Task: estimate the GGA-PBEsol result for a (001)-stacked superlattice of MgO and CaO, both in the sodium chloride structure (2/2 cation-layer stacking, stress-free) (remark: not checked against measurements).
Answer: energy relative to 0.5 rock-salt MgO + 0.5 rock-salt CaO 194.4 meV per formula unit